First-principles data

Crystal, Symmetry, Theory, Bulk modulus [GPa]
Cs2Y2MgZnSe6, "Amm2, #38", PET-OMAD-S (machine-learned potential), 25
Mo4B2SnGe, "P-6m2, #187", DFT (PBEsol), 206
In3GaAlSb5, "R3m, #160", PET-OMAD-S (machine-learned potential), 44
Ta2Zr2CN, "P3m1, #156", DFT (PBEsol), 202
MoFe2AlN, "P4/mmm, #123", SevenNet-l3i5 (machine-learned potential), 266
Sc4Pt4Bi3Sb, P-43m, DFT (PBEsol), 114
KBaP, "F-43m, #216", DFT (PBEsol), 27
Ba2MgS2Cl2, "I4/mmm, #139", PET-OMat-S+D3(BJ) (machine-learned potential), 41
AlPSiSe, "P3m1, #156", rev-vdW-DF2, 34
Zr2NiP, "Amm2, #38", PET-OMat-S (machine-learned potential), 150
Hg2ZnSSe2, Imm2, DFT (PBEsol), 58
Sc4O2SbTe, P-6m2, DFT (PBEsol), 112